Simulation summary

| Compound | Case | Method | Remark | Result |
|---|---|---|---|---|
| MgO | Mg-site Rh, [defect] = 1×10²⁰ cm⁻³, q = +1, ignoring scattering from mobile carriers | HSE06 (partly with r2SCAN force constants) + T-matrix and Boltzmann transport | the same calculation in r2SCAN missed its lab check on dopants that give free carriers; the defect's scattering is probably a little low | mean phonon-defect scattering rate τ⁻¹ at 2 THz from the force-constant perturbation V$_K$ alone 0.069 ns⁻¹; mean phonon-defect scattering rate τ⁻¹ at 3 THz from the force-constant perturbation V$_K$ alone 0.27 ns⁻¹; mean phonon-defect scattering rate τ⁻¹ at 4 THz from the force-constant perturbation V$_K$ alone 0.77 ns⁻¹; mean phonon-defect scattering rate τ⁻¹ at 6 THz from the force-constant perturbation V$_K$ alone 4.1 ns⁻¹; mean phonon-defect scattering rate τ⁻¹ at 8 THz from the force-constant perturbation V$_K$ alone 19 ns⁻¹; mean phonon-defect scattering rate τ⁻¹ at 12 THz from the force-constant perturbation V$_K$ alone 93 ns⁻¹ |
| β-Si$_3$N$_4$ | Si-site Y, charge 0, spin 1/2, about Cs symmetry, nucleus: Si with 4 N at 1.73 to 1.75 Å, 3.32 Å from the atom with the most spin, mean of 4 alike | r2SCAN on HSE06 geometries | the isotropic part lacks core polarization | isotropic ²⁹Si hyperfine parameter A$_{iso}$ 4.90 MHz; axial component b of the ²⁹Si hyperfine tensor (A∥ = a + 2b) -0.49 MHz |